DFT results

CuGa2PSe2 [I-4m2, tetragonal]; PET-MAD-S 1.6 (machine-learned potential); elastic stiffness c44: 44.42 GPa; isotropic Poisson ratio (VRH): 0.287; longitudinal wave velocity of the polycrystalline aggregate: 4.717 km/s; isotropic aggregate VS: 2.577 km/s; θD from the mean sound velocity: 308.6 K
MoCr7 [I4/mmm, tetragonal], under 6 GPa; MACE-MPA-0 (machine-learned potential); elastic stiffness c44: 86.90 GPa; isotropic Poisson ratio (VRH): 0.303; longitudinal wave velocity of the polycrystalline aggregate: 7.219 km/s; isotropic aggregate VS: 3.840 km/s; θD from the mean sound velocity: 556.0 K
Hf4GaGeC2 [P-6m2, hexagonal]; PET-MAD-S 1.6 (machine-learned potential); elastic stiffness c44: 117.0 GPa; isotropic Poisson ratio (VRH): 0.221; longitudinal wave velocity of the polycrystalline aggregate: 4.969 km/s; isotropic aggregate VS: 2.974 km/s; θD from the mean sound velocity: 388.8 K
Sc2TiPd [P4/mmm, tetragonal]; MACE-MPA-0 (machine-learned potential); elastic stiffness c44: 35.58 GPa; isotropic Poisson ratio (VRH): 0.378; longitudinal wave velocity of the polycrystalline aggregate: 4.505 km/s; isotropic aggregate VS: 1.995 km/s; θD from the mean sound velocity: 251.0 K
Hf4Ir2Co [R-3m]; PET-OMat-S (machine-learned potential); elastic stiffness c44: 53.18 GPa; isotropic Poisson ratio (VRH): 0.361; longitudinal wave velocity of the polycrystalline aggregate: 3.974 km/s; isotropic aggregate VS: 1.852 km/s; θD from the mean sound velocity: 233.2 K
Co2Pt2Ni3 [R-3m, rhombohedral]; EAM (force field); elastic stiffness c44: 56.10 GPa; isotropic Poisson ratio (VRH): 0.353; longitudinal wave velocity of the polycrystalline aggregate: 4.406 km/s; isotropic aggregate VS: 2.098 km/s; θD from the mean sound velocity: 306.5 K
LaIrInGa4 [P4/mmm, tetragonal]; SevenNet-l3i5 (machine-learned potential); elastic stiffness c44: 27.07 GPa; isotropic Poisson ratio (VRH): 0.340; longitudinal wave velocity of the polycrystalline aggregate: 3.815 km/s; isotropic aggregate VS: 1.878 km/s; θD from the mean sound velocity: 228.9 K
ordered Mg0.75Zn0.25Se0.5Te0.5 [R3m, rhombohedral]; PET-OMat-S (machine-learned potential); elastic stiffness c44: 13.41 GPa; isotropic Poisson ratio (VRH): 0.330; longitudinal wave velocity of the polycrystalline aggregate: 3.968 km/s; isotropic aggregate VS: 1.999 km/s; θD from the mean sound velocity: 216.1 K
ScCd2Zn [Fm-3m, cubic]; GGA-PBEsol; elastic stiffness c44: 47.56 GPa; isotropic Poisson ratio (VRH): 0.348; longitudinal wave velocity of the polycrystalline aggregate: 3.913 km/s; isotropic aggregate VS: 1.889 km/s; θD from the mean sound velocity: 238.2 K
Zr5NiZn4 [P4/mmm, tetragonal]; MACE-MPA-0 (machine-learned potential); elastic stiffness c44: 49.62 GPa; isotropic Poisson ratio (VRH): 0.348; longitudinal wave velocity of the polycrystalline aggregate: 4.713 km/s; isotropic aggregate VS: 2.276 km/s; θD from the mean sound velocity: 289.9 K
ZnTe (zinc telluride) [R3m, rhombohedral]; PET-OMat-S (machine-learned potential); elastic stiffness c44: 17.11 GPa; isotropic Poisson ratio (VRH): 0.287; longitudinal wave velocity of the polycrystalline aggregate: 3.537 km/s; isotropic aggregate VS: 1.934 km/s; θD from the mean sound velocity: 207.7 K [experimental value: ZnTe (F-43m): Poisson's ratio = 0.31, longitudinal speed of sound = 3.8 km/s (298 K); ZnTe (zincblende, F-43m): Debye temperature = 223 K (from elastic constants, low-temperature limit)]
Ag3TlHfS4 [P-43m]; r²SCAN; elastic stiffness c44: 1.17 GPa; isotropic Poisson ratio (VRH): 0.440; longitudinal wave velocity of the polycrystalline aggregate: 2.744 km/s
Co3Zn4 [R-3m, rhombohedral], at the lattice parameters of Ir3Zn4; r²SCAN (remark: doubtful: a control may not isolate what it is meant to, or may not be quite as described); elastic stiffness c44: -0.30 GPa; maximum atom-resolved spin moment: 1.806 μB
PtAu8 [I4/mmm, tetragonal]; PET-OMAD-S (machine-learned potential); elastic stiffness c44: 29.75 GPa; isotropic Poisson ratio (VRH): 0.437; longitudinal wave velocity of the polycrystalline aggregate: 3.240 km/s; isotropic aggregate VS: 1.084 km/s; θD from the mean sound velocity: 143.7 K
CrSn12 [Im-3]; r²SCAN; elastic stiffness c44: 6.18 GPa; maximum atom-resolved spin moment: 4.063 μB; isotropic Poisson ratio (VRH): 0.434; longitudinal wave velocity of the polycrystalline aggregate: 2.809 km/s; isotropic aggregate VS: 0.956 km/s; θD from the mean sound velocity: 108.8 K
Zr2AuAl [I4/mmm, tetragonal]; MACE-MPA-0 (machine-learned potential); elastic stiffness c44: 76.06 GPa; isotropic Poisson ratio (VRH): 0.312; longitudinal wave velocity of the polycrystalline aggregate: 4.501 km/s; isotropic aggregate VS: 2.355 km/s; θD from the mean sound velocity: 293.4 K
Ba3ZnSe4 [R-3c]; MACE-MPA-0 (machine-learned potential); elastic stiffness c44: 16.09 GPa; isotropic Poisson ratio (VRH): 0.270; longitudinal wave velocity of the polycrystalline aggregate: 3.518 km/s; isotropic aggregate VS: 1.975 km/s; θD from the mean sound velocity: 203.3 K
KHBr2 [I4/mcm]; MACE-MPA-0 (machine-learned potential); elastic stiffness c44: 4.56 GPa; isotropic Poisson ratio (VRH): 0.261; longitudinal wave velocity of the polycrystalline aggregate: 2.737 km/s; isotropic aggregate VS: 1.558 km/s; θD from the mean sound velocity: 167.8 K
TiRuCu [I4mm, tetragonal]; MACE-MPA-0 (machine-learned potential); elastic stiffness c44: 72.35 GPa; isotropic Poisson ratio (VRH): 0.304; longitudinal wave velocity of the polycrystalline aggregate: 5.240 km/s; isotropic aggregate VS: 2.781 km/s; θD from the mean sound velocity: 383.4 K
NbCo4Ti5 [P4/mmm, tetragonal]; PET-OMat-S (machine-learned potential); elastic stiffness c44: 62.08 GPa; isotropic Poisson ratio (VRH): 0.351; longitudinal wave velocity of the polycrystalline aggregate: 5.666 km/s; isotropic aggregate VS: 2.718 km/s; θD from the mean sound velocity: 376.5 K
Ti3Nb3Ge2Si [P-62m]; SevenNet-0 (machine-learned potential); elastic stiffness c44: 30.32 GPa; isotropic Poisson ratio (VRH): 0.396; longitudinal wave velocity of the polycrystalline aggregate: 5.298 km/s; isotropic aggregate VS: 2.199 km/s; θD from the mean sound velocity: 290.6 K
SmLuSi [I4/mmm, tetragonal]; SevenNet-l3i5 (machine-learned potential); elastic stiffness c44: 18.67 GPa; isotropic Poisson ratio (VRH): 0.345; longitudinal wave velocity of the polycrystalline aggregate: 3.654 km/s; isotropic aggregate VS: 1.775 km/s; θD from the mean sound velocity: 201.5 K
Rh2AgCu3 [P4/mmm, tetragonal]; PET-OMat-S (machine-learned potential); elastic stiffness c44: 81.52 GPa; isotropic Poisson ratio (VRH): 0.355; longitudinal wave velocity of the polycrystalline aggregate: 4.604 km/s; isotropic aggregate VS: 2.180 km/s; θD from the mean sound velocity: 305.6 K
CoAg5Al [I4mm, tetragonal]; PET-OMat-S (machine-learned potential); elastic stiffness c44: 43.57 GPa; isotropic Poisson ratio (VRH): 0.368; longitudinal wave velocity of the polycrystalline aggregate: 3.863 km/s; isotropic aggregate VS: 1.765 km/s; θD from the mean sound velocity: 232.7 K